{"compound": "Si39C41", "space_group": "I-4, #82", "system": "ion: Cu, by: interstitial, directions: 1", "method": "r2SCAN (on a learned potential's structures, which DFT didn't relax again where its forces were small, with any size correction from that potential's own relaxations)", "migration barrier for interstitial Cu along the easiest path [eV]": 2.57}
{"compound": "Ca9In2O12", "space_group": "P1, #1", "system": "ion: Cu, by: interstitial, directions: 1", "method": "r2SCAN (on a learned potential's structures, which DFT didn't relax again where its forces were small, with any size correction from that potential's own relaxations)", "migration barrier for interstitial Cu along the easiest path [eV]": 3.49}
{"compound": "Mg6TiO8", "space_group": "Cmcm, #63", "system": "ion: Cu, by: interstitial, directions: 1", "method": "r2SCAN (on a learned potential's structures, which DFT didn't relax again where its forces were small, with any size correction from that potential's own relaxations)", "migration barrier for interstitial Cu along the easiest path [eV]": 4.94}
{"compound": "monoclinic hafnium(IV) oxide", "system": "ion: Cu, by: interstitial, directions: 1", "method": "r2SCAN (on a learned potential's structures, which DFT didn't relax again where its forces were small, with any size correction from that potential's own relaxations)", "remark": "here with no correction for the supercell's size", "migration barrier for interstitial Cu along the easiest path [eV]": 1.93}